Calculated properties

[DFT-HSE06] CsSi₃BP₄ in No. 57: calculated smallest direct gap = 2.03 eV, calculated band gap in the presence of spin-orbit coupling = 1.92 eV
[DFT-HSE06] double perovskite LiLa₂SbO₆: calculated smallest direct gap = 6.29 eV